First-principles data

Task: estimate the DFT-PBE result for HgCdSe2 (P3m1, #156).
Answer: unit-cell edge length a 4.413 angstrom and c lattice constant 7.202 angstrom

Task: estimate the WC result for the (100) surface of CoFeB2 (Pmn2_1, #31) (film thickness 4.5 Å) (remark: doubtful: it includes the strain energy of another functional's geometry).
Answer: specific surface energy 3.5 J/m²

Q: What does PET-OMAD-S (machine-learned potential) give for the (101) surface of Mg2Zn (I4/mmm) (9.3 Å film)?
A: The specific surface energy is 0.9 J/m².

Q: What does DFT-PBE give for Sn2Co (I4/mcm, #140)?
A: The DOS within ~0.2 eV of EF is 0.531 states/eV per atom.

Task: estimate the SevenNet-l3i5+D3(BJ) (machine-learned potential) result for the (100) surface of Cd3F2Br4 (I4/mmm, #139) (film thickness 8.1 Å).
Answer: specific surface energy 0.2 J/m²

Q: What does DFT-r2SCAN give for Nb2TaC3 (R32, #155)?
A: The E_f is -0.3 eV/atom.

Q: What does MACE-MPA-0 (machine-learned potential) give for TiZrHfGeO8 (I-4, #82)?
A: The E_f is -3.1 eV/atom.

Q: What does vdW-DF-cx give for neutral antisite Si on the C sublattice (site 5 of 5) in Si6C5Ge (Cm, #8) (periodic cell with 24 atoms)?
A: The DOS within ~0.4 eV of EF is 0.089 states/eV per atom.

Q: What does MACE-MPA-0+D3(BJ) (machine-learned potential) give for the (100) surface of MgSiO3 (C2/m, #12) (film thickness 20.8 Å)?
A: The specific surface energy is 1.2 J/m².

Q: What does HSE06@PBE give for the (10-11) surface of T2-Al2MgC2 (P-3m1, #164) (film thickness 5.2 Å)?
A: The calculated electronic band gap is 2.0 eV.

Q: What does PBE+D3 give for Al2B2N3P (Cm)?
A: The DOS within ~0.2 eV of EF is 0.217 states/eV per atom.

Q: What does PBE0@PBE give for W2S3Se (C2/m, #12)?
A: The calculated Eg^dir is 2.646 eV.